{"compound": "orthorhombic silver niobate", "space_group": "Pbcm, no. 57", "system": "(110) facet", "method": "r2SCAN", "ionization potential (IP) [eV]": 5.56}
{"compound": "Pt5P5HS5Cl2", "space_group": "Cc", "method": "r2SCAN", "formation energy from the elements [eV atom⁻¹]": -0.64}